| Formula | Symmetry | Case | Method | Result |
|---|---|---|---|---|
| eulytite (bismuth orthosilicate) | - | mercury incorporated on the bismuth sublattice, 1 in 8 | TASK | net spin moment of the cell 1 μB; largest spin moment on one atom 0.059 μB |
| Pb₄Sn₂S₅Se | Pm, No. 6 | bromine incorporated on the sulfur sublattice (site 1 of 5), 1 in 20 | DFT-LDA | theoretical gap between filled and empty levels 0.000 eV |
| PtCu₃(100) slab | I4/mmm, No. 139 | 7.4 Å film | r2SCAN meta-GGA | surface energy 1.89 J/m² |
| La2Cu2GeSn | P-6m2 | (11-20) surface, 8.8 Å film | vdW-DF3-opt1 | theoretical band gap 0.00 eV |